{"compound": "infinite-layer LaNiO2", "method": "r2SCAN+U", "elastic constant C33 [GPa]": 256, "elastic constant C44 [GPa]": 43.4, "elastic constant C66 [GPa]": 95.1}